SCAN run on CoTa (Pm-3m) (remark: not the ground state) finished: magnetic moment per atom = 0.9 μB/atom
MS-PBEl run on D03 trimanganese silicide, biaxial ε∥ = -0.5%, (001) plane finished: magnetic moment per atom = 0.7 μB/atom
DFT-HSE06 run on VOCl2 (vanadyl dichloride) (C2/m) finished: magnetic moment per atom = 0.2 μB/atom
HSEsol run on Cr3Hf2N6Nb (P3m1), at p = 10 GPa finished: magnetic moment per atom = 0.6 μB/atom